DFT results

At the r²SCAN level, the (110) surface of wurtzite-derived Mg2SbN3 (space group Cmc21) shows a specific surface energy of 1.76 J/m2.